DFT results

[r²SCAN + Kubo-Greenwood on PBEsol geometries] Mo80Al20 with an amorphous structure, melt-quenched, atoms at rest (remark: this method missed its lab check on glasses; one sample is partly crystalline; not fully relaxed; a learned potential made the glass): zero-temperature resistivity = 130 uOhm cm